{"compound": "SnZrPb2O6", "space_group": "Pmm2", "system": "+1.2% biaxial strain in the (010) plane", "method": "PBEsol", "remark": "doubtful", "mean electron mass [electron masses]": 0.48}
{"compound": "GaIn2P3", "space_group": "P3m1", "system": "+1.5% biaxial strain in the (0001) plane", "method": "PBEsol", "mean electron mass [electron masses]": 0.07}
{"compound": "ordered In0.5Al1.5O3", "space_group": "R3", "method": "mBJ", "mean electron mass [electron masses]": 0.42}
{"compound": "ordered Sn0.5Ge0.5S", "space_group": "Pmn21", "method": "rVV10", "mean electron mass [electron masses]": 0.35}
{"compound": "Ge5Si7", "space_group": "Cm", "method": "PBE", "remark": "doubtful", "mean electron mass [electron masses]": 0.40}
{"compound": "Ga6P5As", "space_group": "R3", "method": "PBE", "mean electron mass [electron masses]": 0.17}
{"compound": "AlNiLa2O6", "space_group": "C2/m", "method": "r²SCAN", "mean electron mass [electron masses]": 1.65}
{"compound": "Ta2LuLaO8", "space_group": "C2", "system": "-2.4% biaxial strain in the (100) plane", "method": "r2SCAN+rVV10", "mean electron mass [electron masses]": 1.45}